First-principles data

B2 AuZn (Pm$\bar{3}$m), at 15 GPa by LDA => density of states within about 0.2 eV of the Fermi level 0.226 states/eV per atom, mean Fermi velocity 14.72 10⁵ m/s, Drude plasma energy (mean over directions) 10.05 eV, resistivity times mean free path, ρλ (mean over directions) 7.704 10⁻¹⁶ Ω m²
hexagonal tungsten disilicide, biaxial ε$_{∥}$ = -3.6%, (0001) plane by GGA-PBE => lattice constant a 4.446 Å, lattice constant c 6.826 Å, density 10.23 g/cm³, mean distance to the nearest neighbour 2.537 Å, shortest distance from W to its first shell of neighbours 2.557 Å, longest distance from W to its first shell of neighbours 2.617 Å [expt.: unstrained WSi2 (CrSi2 type (C40), P6222): density 10.12 g/cm³ (X-ray density); unstrained WSi2 (hexagonal, P6222): a = 4.614, c = 6.414 Å]
InGa$_{4}$Al$_{3}$N$_{8}$ (Cm), +2% [001] uniaxial strain by r²SCAN => mean electron effective mass 0.21 electron masses
Ca$_{2}$NiO$_{3}$F (P4/nmm) by r²SCAN => largest spin moment on one atom 0.910 μB
Na$_{2}$SO (P31m), biaxial ε$_{∥}$ = +2%, (0001) plane by MACE-MPA-0 (machine-learned potential) => volume 18.5 Å³ per atom
MgGa2GeN4 (Pmm2) by HSE06@PBE => calculated smallest direct gap 2.388 eV
CrNb$_{3}$S$_{6}$ (P6$_{3}$22) by BLYP => calculated band gap 0.00 eV
Ba$_{3}$SnTi$_{2}$O$_{9}$ (P4/mmm) by r²SCAN (remark: doubtful: it includes the strain energy of another functional's geometry) => formation energy -3.09 eV per atom
WPCl, sheet, +1% biaxial strain in its plane by rSCAN => energy relative to the unstrained cell 2.258 meV/atom, mean in-plane stress, positive in tension 1.394 N/m
Pd$_{3}$Au$_{2}$InSn$_{2}$ (Pmm2) by rVV10 (remark: doubtful: it includes the strain energy of another functional's geometry) => formation energy -0.20 eV per atom
K2TaNbO6 (Pm) by GGA-PBE (remark: doubtful) => hole mass (harmonic mean over directions) 1.473 m_e
Na2Si2Se5 (Cmcm), -2.25% biaxial strain in the (100) plane by HSE06@PBE => calculated smallest direct gap 3.417 eV
B2 TaRu by GGA-PBEsol => density of states within about 0.2 eV of the Fermi level 1.478 states/eV per atom, mean Fermi velocity 3.387 10⁵ m/s, energy relative to the P4/mmm structure 34.33 meV/atom
MnFeGe (P63/mmc) by GGA-PBE => density of states within about 0.2 eV of the Fermi level 0.719 states/eV per atom, spin polarisation near the Fermi level 2.44 %, largest spin moment on one atom 2.334 μB
Cu3NbSe2S2 (Cmm2), -0.5% biaxial strain in the (001) plane by GGA-PBE (remark: doubtful) => mean electron effective mass 1.18 electron masses
Cd$_{4}$SSe$_{2}$Te (Cm) by GGA-PBE => lattice constant a 14.57 Å, lattice constant b 4.401 Å, lattice constant c 7.612 Å, density 5.303 g/cm³, mean distance to the nearest neighbour 2.644 Å, β of the conventional cell 100.2 °